DFT results

| Crystal | Case | Theory | Remark | Result |
|---|---|---|---|---|
| m-HfO2 | Ba_Hf–V_O pair, lowest-energy structure taken separately for each charge | DD-r²SCAN | not checked against measurements | lowest eigenvalue of the elastic dipole tensor in charge state 0 (positive for lattice expansion) 7.4 eV; intermediate eigenvalue of the elastic dipole tensor in charge state 0 (positive for lattice expansion) 11.6 eV; largest principal value of the elastic dipole tensor in charge state 0 (positive for lattice expansion) 22.1 eV |
| corundum (Al2O3) | Y_Al–Y_Al pair, lowest-energy structure taken separately for each charge | r2SCAN | the supercell may bias an open shell's anisotropy; not checked against measurements | P_min (q = -1, EF at VBM), lowest principal value of the elastic dipole tensor Pij (P > 0 for expansion) 28.5 eV; elastic dipole tensor, middle principal component, q = -1, EF at VBM, positive if the defect expands the lattice 51.9 eV; maximum eigenvalue of the elastic dipole tensor Pij for q = -1 and EF = E_VBM (positive = expansive) 60.2 eV |